{"compound": "cubic Rn", "space_group": "#229", "method": "HSE06+BSE", "binding energy Eb of the lowest-energy direct exciton [eV]": 1.116, "lowest dipole-allowed exciton energy [eV]": 4.950, "refractive index at 589 nm including excitonic effects": 1.714}
{"compound": "cubic AgBC4N4", "space_group": "#215", "system": "(001) plane strained biaxially by -1.6%", "method": "HSE06+BSE", "binding energy Eb of the lowest-energy direct exciton [eV]": 1.891, "lowest dipole-allowed exciton energy [eV]": 4.328, "lowest photon energy hν with α ≥ 10 μm⁻¹ [eV]": 4.210, "reflectivity at 589 nm [%]": 6.179, "n(589 nm)": 1.662}
{"compound": "monoclinic BaHfAsPO8", "space_group": "#8", "system": "+2.4% (100) biaxial strain, out-of-plane dimension fixed", "method": "HSE06+BSE", "binding energy Eb of the lowest-energy direct exciton [eV]": 1.556, "lowest dipole-allowed exciton energy [eV]": 4.768, "refractive index at 589 nm including excitonic effects": 1.796}
{"compound": "tetragonal NOClF4", "space_group": "#108", "system": "under an applied pressure of 2 GPa", "method": "HSE06+BSE", "binding energy Eb of the lowest-energy direct exciton [eV]": 1.295, "lowest dipole-allowed exciton energy [eV]": 2.525}
{"compound": "orthorhombic BaTiO3", "space_group": "#38", "method": "HSE06+BSE", "binding energy Eb of the lowest-energy direct exciton [eV]": 0.458, "lowest dipole-allowed exciton energy [eV]": 3.915, "refractive index at 589 nm including excitonic effects": 2.377, "experiment": "refractive index 2.395 (orthorhombic, at 589 nm, least principal value)"}
{"compound": "rhombohedral CdCN2", "space_group": "#166", "system": "shear strain of +1.2% between the [11-20] and [0001] directions", "method": "HSE06+BSE", "binding energy Eb of the lowest-energy direct exciton [eV]": 0.448, "refractive index at 589 nm including excitonic effects": 2.167}
{"compound": "RbCl3", "space_group": "R-3m", "method": "G0W0+BSE", "binding energy Eb of the lowest-energy direct exciton [eV]": 3.738, "lowest dipole-allowed exciton energy [eV]": 4.964}
{"compound": "monoclinic Ge2H2Cl4", "space_group": "#14", "method": "HSE06+BSE", "binding energy Eb of the lowest-energy direct exciton [eV]": 1.849, "lowest dipole-allowed exciton energy [eV]": 3.710, "refractive index at 589 nm including excitonic effects": 1.822}